Calculated properties

At the MACE-MPA-0 (machine-learned potential) level, BaGeNi [#129] shows a ΔHf of -0.44 eV atom⁻¹.